{"formula": "unsupported (001) nanosheet comprising 6 cationic layers of orthorhombic Pca21-ZrO₂", "case": "c polar, 53 Å² 1×2 cell, 2 × (OH⁻ on the P+ surface, H⁺ on the P− surface), 2 In replacing Zr in the outermost cation layer at P+, 1 oxygen vacancy per cell", "xc": "one-shot HSE06 on r2SCAN+rVV10 orbitals and geometries", "remark": "not checked against measurements; includes a lasting rearrangement of the host", "solution energy per indium atom from bixbyite In₂O₃, releasing monoclinic ZrO₂ [eV per In]": 0.044}
{"formula": "unsupported (100) nanosheet comprising 6 cationic layers of orthorhombic Pca21-Hf₀.₅Zr₀.₅O₂", "case": "polarization along c, layer-ordered Hf/Zr, 1×2 surface cell, clean faces, 2 In on Hf sites and 1 O vacancy per 51 Å², dopants in the second cation layer on the side whose vacuum level was lower in the undoped film", "xc": "LDA on r2SCAN+rVV10 geometries", "remark": "not checked against measurements", "solution energy per indium atom from bixbyite In₂O₃, releasing monoclinic HfO₂ [eV per In]": 0.577, "ΔE_vac(doped) − ΔE_vac(undoped), both taken as the originally higher-E_vac face minus the originally lower one [eV]": -0.16}
{"formula": "slab model of the tetragonal HfO₂ (101) surface (P42/nmc, free-standing, 6 cation layers)", "case": "Miller indices referred to a 3.6 × 3.6 × 5.2 Å cell, clean surfaces, 2 In substituting for Hf and 1 O vacancy per 45 Å² cell, dopants in the central layers", "xc": "r2SCAN on r2SCAN+rVV10 geometries", "remark": "not checked against measurements; the doped film is only metastable; includes a rearrangement of a face", "solution energy per indium atom from bixbyite In₂O₃, releasing monoclinic HfO₂ [eV per In]": 0.485, "magnitude of the dopant-induced change in the vacuum potential step across the slab [eV]": 0.26}